We ran PBEsol on the (100) surface of Y2S2Se [Immm] (12.0 Å film) and found that its calculated band gap is 1.51 eV.
When KRbS4Sb2 [C2, No. 5] is calculated with PBEsol, the hole mass (harmonic mean over directions) is 1.104 m_e, the shear modulus (Hill average) is 8.11 GPa, the Young's modulus (Hill average) is 20.88 GPa, the Poisson's ratio (Hill average) is 0.288 and the longitudinal speed of sound in a polycrystal is 2.834 km/s.
We ran PBEsol on Al3Ti3Zr2 [F222, No. 22] and found that its density of states within about 0.4 eV of the Fermi level is 1.022 states/eV per atom and its energy of mixing from Ti5Al3 and Zr5Al3 in the Fmmm structure is 6.086 meV/atom.
We ran MACE-MPA-0 (machine-learned potential) on a neutral missing Zn atom (Va_Zn) in Pt9V2Zn [P4/mmm, No. 123] (48-atom cell, from the pure elements) and found that its defect formation energy is 1.85 eV.
When Sr-site Ce (Ce_Sr) in NaCl-type strontia (1 in 16) is calculated with PBEsol (remark: doubtful: the moment doesn't fit the electron count, so bands are partly filled on this k-mesh), the net spin moment of the cell is 1.78 μB and the largest spin moment on one atom is 0.924 μB.
When a sheet of TiNiSnS3 is calculated with r2SCAN+rVV10, the density of states within about 0.4 eV of the Fermi level is 0.311 states/eV per atom.
When AlAsGaInSb2 [P1, No. 1] is calculated with r2SCAN, the volume is 28.8 Å³/atom.
We ran PBEsol on Br2CaClK [Cmcm, No. 63] and found that its bulk modulus is 22 GPa.
We ran TPSS on Al4InN4Sb [I-4, No. 82] and found that its mean electron mass is 0.18 m_e.
We ran HSE06 on the (100) surface of Hf2CN [P4/nmm] (6.4 Å film) (remark: doubtful: it includes the strain energy of another functional's geometry) and found that its surface energy is 3.56 J/m2.
We ran r2SCAN on a thin film exposing the (010) face of Al2GaHf3NiPd2 (about 12 Å thick ({10-10} on the underlying hexagonal axes), with Cu for the outermost Pd) and found that its work function is 4.02 eV.
When CoCu2Ni [P-6m2, No. 187] is calculated with EAM (force field), the bulk modulus is 132 GPa.
We ran PBEsol on Hf5Si4 [P-31m, No. 162] and found that its density of states within about 0.4 eV of the Fermi level is 0.447 states/eV per atom.
We ran rev-vdW-DF2 on Mo3Se6Te2V [Pm, No. 6] and found that its volume is 21.3 Å³/atom.
We ran HISS on the neutral H interstitial (H_i) in HfO9Sr3V2 [P-3m1, No. 164] (30-atom cell) and found that its net spin moment of the cell is 3 μB and its largest spin moment on one atom is 0.846 μB.
We ran r2SCAN on a neutral Nb interstitial in Hf2Zr2NbS10 [P-3m1] (45-atom cell) and found that its density of states within about 0.4 eV of the Fermi level is 0.354 states/eV per atom.